Computed values

elementary step CH₂* → CH* + H* on C-covered Ir(111) with 3.9 preadsorbed C atoms per nm², 1.03 nm² cell by r2SCAN+rVV10//rev-vdW-DF2 (remark: the same calculation in rev-vdW-DF2 missed its lab check on clean surfaces' barriers; the layer rearranges into a lower form than its reference; the search may have missed a lower arrangement of the layer; the top lies below the separated reactants or products) => activation energy of the reverse reaction from the separately adsorbed products 0.49 eV
the gas-phase reaction WO2F2 → WOF2 + O by ωB97M-V//PBE0-D3(BJ) (remark: not checked against measurements) => enthalpy of reaction at 298 K 661.1 kJ/mol
surface reaction CHOH_ads → COH_ads + H_ads on single-crystal Ni(111) by RPBE//rev-vdW-DF2 (remark: not checked against measurements) => reaction energy at infinite separation of the adsorbed species -0.70 eV
a free-standing (001) film of 6 cation layers cut from θ (C2/m) Al2O3, indexed on a 11.8 × 2.9 × 5.6 Å cell, 2×1 cell, with 2 HCl taken up on each face per 34 Å² cell by r2SCAN+rVV10 (remark: not checked against measurements) => average M–OH bond length for surface OH coordinated to 2 cations 1.84 Å, mean Bader charge qB of surface OH species shared by 2 metal centres -0.85 e
the gas-phase dissociation GaH2(OEt)⁻ → GaH2 + OEt⁻ by ωB97M-V//ωB97X-D3(BJ) (remark: not checked against measurements) => 0 K dissociation energy 2.63 eV
amorphous indium gallium zinc oxide with an atomic ratio of In:Ga:Zn = 2:1:2, O atom (neighbours Ga at 1.87 Å (which has 4 O), Ga at 1.88 Å (4 O), Zn at 2.16 Å (5 O); 1.51 Å from the defect) at an O vacancy (charge +2; the missing O was bonded to 2 In, 1 Ga and 1 Zn; nearest metals Zn at 1.9 Å, Ga at 2.0 Å, In at 2.4 Å, In at 2.6 Å and Ga at 3.3 Å), 1 eV broadening, energy scale calibrated to ZnO's measured peak by r2SCAN with a full core hole (remark: such values missed their lab check; a learned potential made the glass) => oxygen K-edge photoabsorption onset (defined by σ reaching 0.25 Mb) 532.03 eV, O K-edge absorption centroid position in the 528–548 eV window 538.40 eV, energy of the 1st of 3 peaks in the oxygen K-edge X-ray absorption spectrum 534.6 eV, absorption peak position E_peak at the O K edge (peak 2 of 3) 539.3 eV, O K-edge absorption peak energy (3rd of 3 peaks) 541.0 eV
pseudomorphic Rh on bare TiN(111), ending in Ti, 1 monolayer by r2SCAN+rVV10 (remark: the slab's magnetism may be an artefact) => work function (WF) 4.25 eV, shortest distance between the first layer and substrate Ti atoms 2.53 Å, first-layer Bader charge per atom -0.74 e, abs(ms) per atom in the topmost layer, Hirshfeld partitioning 0.00 μ_B, surface d-band center vs. EF, top layer -1.70 eV
bare Mo(110) surface, reaction [C4H9S]* + HfCl4 → Cl* + [C4H9S]HfCl3* at a full inhibitor layer of butanethiol (bound by BuSH → C4H9S* + ½ H2; 5.9 per nm²), less one molecule per cell,, 1.54 nm² cell, gas at 10 Pa by transition-state theory on optB88-vdW//r2SCAN+rVV10 (remark: not checked against measurements; from a constrained structure, not a true saddle; the top may be a constrained point on the way into the layer; with estimated vibrations) => Arrhenius activation energy referenced to the adsorbed state at 250 °C 1.83 eV, log10 k_fwd (k_fwd in s⁻¹, adsorbed reactant) at 250 °C -4.8, log10 kr (reverse reaction, kr in s⁻¹) at 250 °C -7.4, log10 of the reaction probability at 250 °C -16.6
Hf₀.₅Zr₀.₅O₂:Ti (Pca2₁, Ti on 6.25% of cation sites), (111) film at +1% biaxial strain, one quasi-random Hf15Zr15Ti2O64 cell, single domain, axis 1 the long one and 3 along the polarization as counted from fluorite by r2SCAN+rVV10 (remark: not checked against measurements) => C44 86 GPa, C55 71 GPa, C66 119 GPa
bare a-InGaZnO₄, O atom (in CHO2; bonded to C, and to In of the surface) of reacted HCOOH (split into CHO2 (on In and Zn) and H (on O)), coverage 0.86 per nm² by r2SCAN ΔSCF on r2SCAN+rVV10 geometries (remark: its lab check passed, but had no case like this; one small patch, and a learned potential made the glass; other products may be lower) => O 1s XPS binding energy referred to the vacuum level of the surface before adsorption and calibrated to a single measured peak 538.22 eV, oxygen 1s core-electron binding energy shift (ΔCEBE) from the same level in the substrate 2.18 eV, O 1s core-level shift excluding final-state screening, relative to the same line of the substrate 0.94 eV, final-state relaxation term in BE(O 1s) − BE(substrate O 1s) 1.24 eV
amorphous Si3N4 with 4.3 NH2 and 4.3 NH per nm², reaction Ru(tmm)(CO)3 → Ru(tmm)(CO)2* + CO (Ru(tmm)(CO)3 = tricarbonyl(trimethylenemethane)ruthenium) at a full inhibitor layer of HCOOH (bound by HCOOH + NH2* → CHO2* + NH3; 4.3 per nm²), 1.16 nm² cell, gas at 10 Pa by transition-state theory on optB88-vdW//r2SCAN+rVV10 (remark: not checked against measurements; an unconfirmed saddle; its edge-sharing tetrahedra may be unusually reactive; one patch of a glass that a learned potential made; the slab has a lower form; with estimated vibrations) => log10 of the net turnover frequency in s⁻¹ at 150 °C, neglecting competing reactions -11.1, log10 of the net turnover frequency in s⁻¹ at 250 °C, neglecting competing reactions -9.0, log10 of the net turnover frequency in s⁻¹ at 350 °C, neglecting competing reactions -7.6
reaction SiHFCl⁺(g) → SiHCl(g) + F⁺(g) by ωB97M-V//ωB97X-D3(BJ) (remark: not checked against measurements) => 0 K dissociation energy 14.48 eV
isolated neutral S–Co diatomic system, lowest electronic state found, spin-unrestricted by scalar-relativistic r2SCAN => ⟨S²⟩(R = 1.8 Å) 3.77
isolated neutral He–Zn diatomic system, lowest electronic state found, relative to the separate atoms by scalar-relativistic ωB97M-V (remark: not checked against measurements) => interaction energy at a separation of 0.05 Å 11769.2 eV, interaction energy at a separation of 0.07 Å 7389.8 eV, interaction energy at a separation of 0.1 Å 4340.6 eV, interaction energy at a separation of 0.125 Å 3039.6 eV, interaction energy at a separation of 0.15 Å 2227.2 eV, interaction energy at a separation of 0.2 Å 1287.7 eV
gas-phase electron-impact dissociative ionization C₂HCl₃ + e⁻ → Cl⁺ + CHClCCl + 2e⁻, parent molecule: trichloroethylene by PBE0-D3(BJ)//ωB97X-D3(BJ) => thermochemical threshold at 0 K 16.75 eV
pristine W(110), C atom (bonded to H and 2 C, and to W of the surface) of intact adsorbed acetylacetone (enol), coverage 0.88 per nm² by r2SCAN ΔSCF on r2SCAN+rVV10 geometries (remark: its lab check passed, but had no case like this) => C 1s core-level binding energy (CLBE, Fermi-level reference, aligned to one measured peak) 284.08 eV
wurtzite gallium nitride, Re atom occupying a Ga lattice site, net spin 2 μB at charge +2 and 1 μB at charge +1 by HISS (remark: such values missed their lab check) => FWHM at 0 K of the luminescence from electron capture by a centre of charge +2 0.38 eV, emission FWHM at 0 K for hole capture in charge state +1 0.40 eV
D024 Pd₃Zr, r2SCAN structure by LAK + Boltzmann transport with a constant mean free path (remark: not checked against measurements) => transverse Lorentz-force magnetoresistance Δρ/ρ (mean over three axes, B × MFP = 100 T nm) 0.78 %, transverse Lorentz-force magnetoresistance Δρ/ρ (mean over three axes, B × MFP = 1000 T nm) 30 %, orbital contribution to the longitudinal magnetoresistance at Bλ = 100 T nm, averaged over x, y and z 0.16 %, orbital contribution to the longitudinal magnetoresistance at Bλ = 1000 T nm, averaged over x, y and z 4.9 %
WC [P-6m2], WC-type structure, in shear on (10-10) along [-12-10], other stresses relaxed by RPBE (remark: the same calculation in r2SCAN missed its lab check) => theoretical strength in shear τth (first local maximum of the Cauchy stress) 40.5 GPa
O migration toward the Si-terminated (111) face of NiSi₂ from below, 2.0 O atoms/nm², from its most stable site 2.58 to 5.16 Å deep to that up to 2.58 Å deep by RPBE on rescaled rev-vdW-DF2 geometries (remark: not checked against measurements; a whole plane shifted sideways, so it may depend on the slab's size) => overall activation energy (no ZPE) 0.84 eV
bare Ru(0001), surface Ru atom (bonded to 9 Ru, and to C of the adsorbate; 0.1 Å above the adsorbate-free surface's top heavy atom) beside the adsorbed product of the step Me* → CH2* + H* (earlier: Me is adsorbed alone), coverage 0.99 per nm² by RPBE ΔSCF on r2SCAN+rVV10 geometries (remark: the product may have lower forms) => Ru 3d5/2 core-level binding energy (CLBE, Fermi-level reference, aligned to one measured peak) 279.77 eV, ruthenium 3d5/2 core-electron binding energy shift (ΔCEBE) from the same level in the substrate -0.23 eV
reaction [Pb(NH₃)₅]²⁺ + NH₃ ⇌ [Pb(NH₃)₆]²⁺ in aqueous solution by r2SCAN-D4/SMD//B3LYP-D4 with 12 explicit outer waters (remark: the same calculation in ωB97M-V/SMD missed its lab check; the method's mean absolute error on like measurements is 1.9 log units; a species often fell apart among outer waters) => binding constant expressed as log10 K at 25 °C -5.1
amorphous ternary oxide containing indium and gallium in a mole ratio of 3 to 1, Ga atom (bonded to 5 O; to 4 O without the defect; 3.87 Å from the defect) at interstitial H (charge -1; as H on metal; nearest metals In at 1.8 Å, In at 1.9 Å, Ga at 2.8 Å, Ga at 3.0 Å and Ga at 3.7 Å) by DFT (r2SCAN) (remark: not checked against measurements; a learned potential made the glass; usually not the lowest form at this charge; without the cell's charged background, about 0.2 eV higher per unit of positive charge; with the core hole its sign may differ) => initial-state contribution to the Ga 1s binding energy shift from the average over Ga atoms in the defect-free film -0.23 eV, defect-induced initial-state shift in the Ga 1s binding energy of the same atom -0.14 eV
amorphous indium gallium zinc oxide with an atomic ratio of In:Ga:Zn = 1:3:6, Ga atom (bonded to 4 O; 3.76 Å from the defect) at an O vacancy holding one H (charge -1; as H on metal; the missing O was bonded to 2 Ga and 1 Zn; nearest metals Ga at 1.8 Å, Zn at 2.0 Å, Ga at 2.4 Å, Zn at 2.5 Å and Zn at 3.1 Å) by DFT (r2SCAN) (remark: such values missed their lab check; a learned potential made the glass; it may ionize in a larger cell; metals trap two of the electrons, and in HSE06 such forms are almost never as stable as charge +1) => ⁷¹Ga C_Q -29.8 MHz, EFG tensor asymmetry 0.39